We ran r2SCAN+rVV10 on monoclinic AlP₂RbSe₇ in C2, No. 5 and found that its magnitude of the Al quadrupole coupling constant is 2.31 MHz, its highest Al NQR frequency is 0.674 MHz, its principal EFG component Vzz at the P site is 2.56 ×10²¹ V/m² and its asymmetry parameter of the electric field gradient at P is 0.12.
When monoclinic Br₄F₂In₂Np in C2/m, No. 12 is calculated with r2SCAN+rVV10, the magnitude of the Br quadrupole coupling constant is 95.7 MHz, the highest Br NQR frequency is 51.1 MHz, the principal EFG component Vzz at the F site is 5.10 ×10²¹ V/m² and the asymmetry parameter of the electric field gradient at F is 0.14.